Calculated properties

GGA-PBEsol run on (11-20)-oriented Sr2AuN surface (R-3m), 7.6 Å film finished: electron affinity = 2.34 eV
SevenNet-l3i5 (machine-learned potential) run on CoNi3Pt4 (P1) finished: volume = 13.4 Å³ per atom
HSE run on Ba2BiI (R-3m), La substituting for Ba, 1 in 14 (remark: doubtful: it includes the strain energy of another functional's geometry) finished: substitution energy = 0.65 eV
HISS run on Sr3Sc4O9 (R3) finished: theoretical widest gap near the Fermi level = 5.866 eV, theoretical gap between filled and empty levels = 5.866 eV
MS1 run on hexagonal Ni3In, Ni-site Pt (Pt_Ni), 1 in 18 (remark: doubtful: it includes the strain energy of another functional's geometry) finished: substitution energy = -0.59 eV
PET-OMat-S (machine-learned potential) run on Nb3W3PtAl (R3) finished: volume = 16.7 Å³ per atom
PET-OMAD-S (machine-learned potential) run on Zr7C2N5 (P-1), neutral H interstitial (H_i), 28-atom cell, from the pure elements finished: formation energy = 1.07 eV
rVV10 run on Mo2SSeTe2 (P1), Se-site P (P_Se), 1 in 6 finished: substitution energy = 0.94 eV